GaAl3As2SbP (Pm), neutral arsenic self-interstitial, 32-atom cell, from the pure elements
functional: GGA-PBE
remark: doubtful: it includes the strain energy of another functional's geometry
formation energy: 2.86 eV

HfZrN2 (P4/mmm), neutral N vacancy (next to 2 Hf and 4 Zr), 32-atom cell, from the pure elements
functional: GGA-PBEsol
formation energy: 3.48 eV

YScAl2N4 (P2/m), neutral missing yttrium atom, 32-atom cell, from the pure elements
functional: PET-OMat-S (machine-learned potential)
formation energy: 7.34 eV

zinc indium selenide (I-4), neutral missing indium atom (site 2 of 2), under -1% of biaxial strain in the (001) plane, 35-atom cell, from the pure elements
functional: GGA-PBE
formation energy: 3.18 eV

Zr2Ti2CN3 (R3m), neutral missing titanium atom (next to 6 N), 32-atom cell, from the pure elements
functional: GGA-PBEsol
formation energy: 4.13 eV

MoSi3C4 (P3m1), neutral C vacancy (site 3 of 4), 32-atom cell, from the pure elements
functional: r²SCAN
formation energy: 1.02 eV

MgAl3 (Cmmm), neutral missing aluminum atom (next to 8 Al and 4 Mg), 32-atom cell, Mg-rich
functional: GGA-PBEsol
formation energy: 1.04 eV

Ba4In2S5Te2 (P4/mbm), neutral sulfur on the tellurium site, 26-atom cell, from the pure elements
functional: PET-OMat-S (machine-learned potential)
formation energy: -0.26 eV